Computed values

Y2ScAgN (space group P4/mmm); r²SCAN; resistivity times mean free path along worst axis 38.0 ×10⁻¹⁶ Ω m²
PaCuGe (space group P-6m2); r²SCAN; resistivity times mean free path along worst axis 107 ×10⁻¹⁶ Ω m²
MgRuIr6 (space group P4/mmm); r²SCAN; resistivity times mean free path along worst axis 14.1 ×10⁻¹⁶ Ω m²
CaLaNi6Pd2B2 (space group P6/mmm); r²SCAN; resistivity times mean free path along worst axis 21.4 ×10⁻¹⁶ Ω m²
LaNiRuP2 (space group I-4m2); r²SCAN; resistivity times mean free path along worst axis 20.1 ×10⁻¹⁶ Ω m²; spin polarisation of current -5 %
CaLa3Ag4 (space group P4/mmm); r²SCAN; resistivity times mean free path along worst axis 15.6 ×10⁻¹⁶ Ω m²
La2Rh2Si (space group C2/c); r²SCAN; resistivity times mean free path along worst axis 31.1 ×10⁻¹⁶ Ω m²
Pd2PtCu5 (space group I4/mmm); r²SCAN; resistivity times mean free path along worst axis 13.3 ×10⁻¹⁶ Ω m²